With AM05, we obtain for Hf substituting for Sn in NiAs-type PtSn [P63/mmc] (1 in 16) a near-Fermi-level density of states (DOS, window half-width ≈ 0.4 eV) of 0.359 states/eV per atom.

Calculations on a (11-20)-oriented RbMgCrBr₆ surface [P312, trigonal] (6.6 Å thick layer) with r²SCAN yield an ionisation energy of 7.06 eV.

Calculations on a (010)-oriented NaHgSe surface [C2/m, monoclinic] (13.4 Å thick layer) with HSE12 yield a calculated direct band gap of 2.743 eV.

Calculations on the v_Zr (q = 0) defect (15-fold site) in Zr₃AlO [Cmcm, orthorhombic] (30-atom supercell, referenced to the pure elements) with r²SCAN yield a formation enthalpy of 2.75 eV.

With r²SCAN+D3(BJ), we obtain for Hf₂ZrV₂Se₁₀ [C2/m, monoclinic] an E_form of -1.22 eV per atom.

With PET-OMat-S (machine-learned potential), we obtain for MoNiAu2 [P4mm] a lowest zone-center optical phonon frequency (negative if imaginary) of 54.54 cm⁻¹.

Calculations on the F_O defect (site 3 of 4) in Li₂B₄O₇ [I4₁cd, tetragonal] (1 out of 28) with HSE yield a unit-cell parameter a of 9.390 angstrom, a unit-cell edge length c of 11.25 angstrom and a volume change per atom of 2.941 %.

Calculations on Sc₄Ge₂N [I4/mmm, tetragonal] with HSE12s yield a near-Fermi-level density of states (DOS, window half-width ≈ 0.4 eV) of 0.586 states/eV per atom.

Calculations on the Al_Zn defect in Sc₃Cu₂Zn [P4/mmm, tetragonal] (1 out of 4) with vdW-DF-cx yield a near-Fermi-level density of states (DOS, window half-width ≈ 0.4 eV) of 0.820 states/eV per atom.

With BEEF-vdW, we obtain for Ba3NiSb2O9 [P-3m1] a calculated highest occupied to lowest unoccupied eigenvalue gap of 0.152 eV.

With MACE-MPA-0 (machine-learned potential), we obtain for a (100)-oriented SrCa₂Pd₂ surface [P4/mbm, tetragonal] (7.9 Å thick layer) a surface energy per unit area of 0.44 J/m2.

With r²SCAN, we obtain for a (110)-oriented ScAuAg surface [I4mm, tetragonal] (7.4 Å thick layer) a near-Fermi-level density of states (DOS, window half-width ≈ 0.2 eV) of 0.695 states/eV per atom.

With HSE, we obtain for a (110)-oriented Sr₂OTe surface [Cmcm, orthorhombic] (8.1 Å thick layer) an ionisation energy of 4.75 eV.

Calculations on La₂CoNiO₅ [P-1, triclinic] with HSE yield a calculated Eg of 2.76 eV.

With HISS, we obtain for TaCo₄Ga₃ [I4/mmm, tetragonal] a near-Fermi-level density of states (DOS, window half-width ≈ 0.2 eV) of 0.294 states/eV per atom, a degree of spin polarisation around EF of -40.56 % and a maximum local spin moment of 1.288 Bohr magnetons.

Calculations on the v_Ti (q = 0) defect in TiRuAl₅ [P4/mmm, tetragonal] (periodic cell with 28 atoms) with mBEEF yield a near-Fermi-level density of states (DOS, window half-width ≈ 0.4 eV) of 0.368 states/eV per atom.